First-principles data

crystal; symmetry; theory; result
CsGeSbTe3; P21/m; HSE; "calculated lowest direct bandgap 1.32 eV; calculated electronic band gap Eg with SOC included 0.91 eV; calculated direct band gap with SOC 1.14 eV"
Li2AgPdF6; P1; HSE; calculated lowest direct bandgap 2.38 eV
Rb2PtH4; P42/mnm; HSE; "calculated lowest direct bandgap 4.45 eV; calculated electronic band gap Eg with SOC included 4.14 eV; calculated direct band gap with SOC 4.15 eV"
Rb2TeOF4; Cmcm; HSE; "calculated lowest direct bandgap 6.65 eV; calculated electronic band gap Eg with SOC included 6.50 eV; calculated direct band gap with SOC 6.58 eV"
K2PuHfO6; Fm-3m; HSE; calculated lowest direct bandgap 2.22 eV
Cr2W3O12; R-3; HSE; "calculated lowest direct bandgap 4.75 eV; calculated electronic band gap Eg with SOC included 4.66 eV"
Rb2SrZn2S4; C2/m; HSE; "calculated lowest direct bandgap 3.34 eV; calculated electronic band gap Eg with SOC included 3.29 eV"
FrUSe2; P63/mmc; HSE; calculated lowest direct bandgap 0.60 eV